First-principles data

Formula & System & Functional & Remark & Result \\
\hline
CHC* dissociation into CH* and C* on Rh(211) & - & harmonic transition-state theory on r²SCAN+rVV10//rev-vdW-DF2 & the same calculation in rev-vdW-DF2 missed its lab check on barriers; the slab's lower magnetic state isn't used & log10 of the forward rate constant in s⁻¹ (200 °C) -2.4; log10 of the forward rate constant in s⁻¹ (300 °C) 0.3; log10 of the forward rate constant in s⁻¹ (400 °C) 2.3; log10 of the backward rate constant in s⁻¹ (300 °C, per site at unit coverages) -1.6 \\
SiCl2N(CH3)2_ad → SiClN(CH3)2_ad + Cl_ad on TiSi2(021) (C49 phase, Si termination, axes b > c > a) & - & harmonic transition-state theory on r²SCAN+rVV10//rev-vdW-DF2 & the same calculation in rev-vdW-DF2 missed its lab check on barriers; the barrier may be too low, as DFT didn't follow the whole path & log10 of the forward rate constant in s⁻¹ (200 °C) 11.4; log10 of the forward rate constant in s⁻¹ (300 °C) 11.5; log10 of the forward rate constant in s⁻¹ (400 °C) 11.7; log10 of the backward rate constant in s⁻¹ (300 °C, per site at unit coverages) 4.7 \\
surface reaction H2O* + F* ⟶ HF* + OH* on the Mo(321) slab & - & harmonic transition-state theory on RPBE//rev-vdW-DF2 & - & log10 of the forward rate constant in s⁻¹ (200 °C, per site at unit coverages) 6.0; log10 of the forward rate constant in s⁻¹ (300 °C, per site at unit coverages) 7.1; log10 of the forward rate constant in s⁻¹ (400 °C, per site at unit coverages) 7.8; log10 of the backward rate constant in s⁻¹ (300 °C, per site at unit coverages) 10.2 \\
the reaction AlH2(CH3)* → AlH(CH3)* + H* on Al/Sc-terminated Al3Sc(111) & - & harmonic transition-state theory on r²SCAN+rVV10//rev-vdW-DF2 & the same calculation in rev-vdW-DF2 missed its lab check on barriers & log10 of the forward rate constant in s⁻¹ (200 °C) 13.0; log10 of the forward rate constant in s⁻¹ (300 °C) 13.1; log10 of the forward rate constant in s⁻¹ (400 °C) 13.0; log10 of the backward rate constant in s⁻¹ (300 °C, per site at unit coverages) 10.0; log10 of the reaction probability per collision from the gas (300 °C) 0.0 \\
decomposition of surface-bound Al(CH3)2Br to surface-bound Al(CH3)Br and CH3 on aluminum-terminated Al3Ta(110) & - & harmonic transition-state theory on RPBE//rev-vdW-DF2 & no saddle was found on the path & log10 of the forward rate constant in s⁻¹ (200 °C) 13.0; log10 of the forward rate constant in s⁻¹ (300 °C) 13.1; log10 of the forward rate constant in s⁻¹ (400 °C) 13.1; log10 of the backward rate constant in s⁻¹ (300 °C, per site at unit coverages) 12.3; log10 of the reaction probability per collision from the gas (300 °C) -0.2 \\
reaction Ir(hfac)(CO)* → Ir(hfac)* + CO* on Ir(111) & hfac: hexafluoroacetylacetonate & harmonic transition-state theory on rev-vdW-DF2 & this method missed its lab check on barriers & log10 of the forward rate constant in s⁻¹ (200 °C) 8.3; log10 of the forward rate constant in s⁻¹ (300 °C) 9.2; log10 of the forward rate constant in s⁻¹ (400 °C) 9.9; log10 of the backward rate constant in s⁻¹ (300 °C, per site at unit coverages) 7.5 \\
CH3NH2* → CH3* + NH2* on Al/Co-terminated CoAl(110) & - & harmonic transition-state theory on optB88-vdW//rev-vdW-DF2 & the same calculation in rev-vdW-DF2 missed its lab check on barriers & log10 of the forward rate constant in s⁻¹ (200 °C) -7.4; log10 of the forward rate constant in s⁻¹ (300 °C) -3.8; log10 of the forward rate constant in s⁻¹ (400 °C) -1.2; log10 of the backward rate constant in s⁻¹ (300 °C, per site at unit coverages) -7.9; log10 of the reaction probability per collision from the gas (300 °C) -11.7 \\
reaction CHNH* → CH* + NH* on Mo/Si-terminated tetragonal MoSi2(110) & - & harmonic transition-state theory on optB88-vdW//rev-vdW-DF2 & the same calculation in rev-vdW-DF2 missed its lab check on barriers & log10 of the forward rate constant in s⁻¹ (200 °C) 1.9; log10 of the forward rate constant in s⁻¹ (300 °C) 4.0; log10 of the forward rate constant in s⁻¹ (400 °C) 5.4; log10 of the backward rate constant in s⁻¹ (300 °C, per site at unit coverages) -6.4 \\
decomposition of surface-bound CHCHC(CC)CHCHCC to surface-bound CCHC(CC)CHCHCC and hydrogen adatom on Ru(0001) & - & harmonic transition-state theory on RPBE//rev-vdW-DF2 & - & log10 of the forward rate constant in s⁻¹ (200 °C) 11.1; log10 of the forward rate constant in s⁻¹ (300 °C) 11.5; log10 of the forward rate constant in s⁻¹ (400 °C) 11.8; log10 of the backward rate constant in s⁻¹ (300 °C, per site at unit coverages) 8.5 \\
surface step TaBr5* + SiCl3* → TaBr4* + SiBrCl3* on the silicon-terminated (10-12) face of TaSi2 & - & harmonic transition-state theory on rev-vdW-DF2 & this method missed its lab check on barriers; the surface itself rearranges; the barrier may be far too high, as the path may not begin at the reactant's lowest pose; only an estimate, as no saddle converged & log10 of the forward rate constant in s⁻¹ (200 °C, per site at unit coverages) 2.2; log10 of the forward rate constant in s⁻¹ (300 °C, per site at unit coverages) 4.1; log10 of the forward rate constant in s⁻¹ (400 °C, per site at unit coverages) 5.4; log10 of the backward rate constant in s⁻¹ (300 °C, per site at unit coverages) 6.8 \\
reaction Ta(N(CH3)2)5(NH)* → Ta(N(CH3)2)4(NH)* + N(CH3)2* on N-terminated ε-TaN(10-11) & - & harmonic transition-state theory on optB88-vdW//rev-vdW-DF2 & the same calculation in rev-vdW-DF2 missed its lab check on barriers & log10 of the forward rate constant in s⁻¹ (200 °C) 6.7; log10 of the forward rate constant in s⁻¹ (300 °C) 7.9; log10 of the forward rate constant in s⁻¹ (400 °C) 8.7; log10 of the backward rate constant in s⁻¹ (300 °C, per site at unit coverages) -19.1 \\
reaction NH* → H* + N* on N/Ti-terminated TiN(100) & - & harmonic transition-state theory on rev-vdW-DF2 & this method missed its lab check on barriers & log10 of the forward rate constant in s⁻¹ (200 °C) -10.4; log10 of the forward rate constant in s⁻¹ (300 °C) -6.5; log10 of the forward rate constant in s⁻¹ (400 °C) -3.7; log10 of the backward rate constant in s⁻¹ (300 °C, per site at unit coverages) 6.0 \\
*NbCl4 → *NbCl3 + *Cl on NbSi2(10-12) (Si-terminated) & - & harmonic transition-state theory on r²SCAN+rVV10//rev-vdW-DF2 & the same calculation in rev-vdW-DF2 missed its lab check on barriers; the saddle is mainly another motion than the bond's breaking & log10 of the forward rate constant in s⁻¹ (200 °C) 11.0; log10 of the forward rate constant in s⁻¹ (300 °C) 11.3; log10 of the forward rate constant in s⁻¹ (400 °C) 11.6 \\
reaction IrCp(CO)* → Ir(CO)* + (Cp)* on Al/Ir-terminated IrAl(110) & - & harmonic transition-state theory on optB88-vdW//rev-vdW-DF2 & the same calculation in rev-vdW-DF2 missed its lab check on barriers & log10 of the forward rate constant in s⁻¹ (200 °C) 3.7; log10 of the forward rate constant in s⁻¹ (300 °C) 5.3; log10 of the forward rate constant in s⁻¹ (400 °C) 6.4; log10 of the backward rate constant in s⁻¹ (300 °C, per site at unit coverages) 9.7 \\
SiH2I* dissociation to SiHI* and H* on NiSi(010) with mixed Ni/Si termination (indexed with b < a < c) & - & harmonic transition-state theory on rev-vdW-DF2 & this method missed its lab check on barriers; the barrier may be too low, as DFT didn't follow the whole path & log10 of the forward rate constant in s⁻¹ (200 °C) 9.8; log10 of the forward rate constant in s⁻¹ (300 °C) 10.3; log10 of the forward rate constant in s⁻¹ (400 °C) 10.7; log10 of the backward rate constant in s⁻¹ (300 °C, per site at unit coverages) 4.6 \\
surface reaction SiF2I* → SiFI* + F* on the Si-terminated IrSi(011) surface (axes b < a < c) & - & harmonic transition-state theory on r²SCAN+rVV10//rev-vdW-DF2 & the same calculation in rev-vdW-DF2 missed its lab check on barriers & log10 of the forward rate constant in s⁻¹ (200 °C) 8.0; log10 of the forward rate constant in s⁻¹ (300 °C) 8.8; log10 of the forward rate constant in s⁻¹ (400 °C) 9.4; log10 of the backward rate constant in s⁻¹ (300 °C, per site at unit coverages) 3.9 \\